Calculated properties

crystal; system; functional; remark; Fermi-referenced Mo 3d5/2 XPS binding energy calibrated to a single measured peak [eV]; Mo 3d5/2 relative binding energy (substrate line set to zero) [eV]
bare Mo(110); "surface Mo atom (bonded to 10 Mo, and to Cl of the adsorbate; level with the adsorbate-free surface's top heavy atom; one of 6 alike) beside the adsorbed product of the step MoOCl4 → MoOCl3* + Cl*, coverage 0.89 per nm²"; PBEsol ΔSCF on r²SCAN+rVV10 geometries; "its lab check passed, but had no case like this; the product may have lower forms"; 227.74; -0.16